Formula	Space group	System	Method	Remark	Result
C11b PdTi2	-	Mn substituting for Pd, 1-in-9 replacement	DFT-PBEsol	doubtful	ΔE_sub 1.1 eV
tetragonal AgTi2	No. 139	-	WC	-	electronic density of states near the Fermi level (within about 0.4 eV) 0.834 states/eV per atom